Calculated properties

Crystal	Symmetry	Case	Theory	Remark	Result	experimental value
MgSnO₂	P2₁/m, no. 11	(010) slab, 3.5 Å thick layer	HSE06+D3(BJ)	-	ionization energy 5.35 eV	-
PtCuSn₂	Pnnm, no. 58	(010) slab, 7.0 Å thick layer	DFT-PBEsol	-	surface energy 1.07 J/m2	-
gamma-P₃N₅	-	(100) slab, 3.9 Å thick layer	LAK	-	ionization energy 5.13 eV	-
Cu₃TeS₃Cl	Cm, no. 8	neutral tellurium vacancy, +0.5% biaxial strain in the (112̄0) plane, 32-atom supercell	RPBE	-	computed widest gap near the Fermi level 0.452 eV; computed gap between filled and empty levels 0.000 eV	-
L10 MgIn	-	(110) slab, 13.9 Å thick layer	DFT-PBEsol	doubtful: it includes the strain energy of another functional's geometry	surface energy 0.70 J/m2	-
wurtzite ZnTe	P63mc	(11-20) surface, 8.7 Å film	DFT-PBE	-	surface energy 0.20 J/m2	ZnTe (F-43m): surface energy = 0.56 J/m² ((110) face, fracture energy, fracture experiments)
Ge5C	P3m1	(11-20) surface, 5.7 Å film	DFT (r2SCAN)	-	work function 4.76 eV	-
HfSnS₂Se₂	Pm, no. 6	-	PET-OMat-S+D3(BJ) (machine-learned potential)	-	formation energy -0.94 eV/atom	-